DFT results

[HSE06] lithium tungsten oxide (Li2WO4) (Fd-3m, no. 227): net magnetic moment μ = 0.0 μ_B/atom
[r²SCAN] Mg3ScY4 (P4/mmm, no. 123): net magnetic moment μ = 0.0 μ_B/atom
[r²SCAN] Ga2SnI6 (R3): net magnetic moment μ = 0.0 μ_B/atom
[r²SCAN] ZnCu2GeTe3S (Cm, no. 8): net magnetic moment μ = 0.0 μ_B/atom
[rev-vdW-DF2] Cs6HgO2 (P-31m): net magnetic moment μ = 0.0 μ_B/atom
[r²SCAN] Tl2PbO4 (Fd-3m): net magnetic moment μ = 0.0 μ_B/atom
[r²SCAN] Ga2Pr2Ge (Immm, no. 71) (remark: 4f moments left out): net magnetic moment μ = 0.2 μ_B/atom
[r²SCAN] TlYSe4 (P4/nbm): net magnetic moment μ = 0.0 μ_B/atom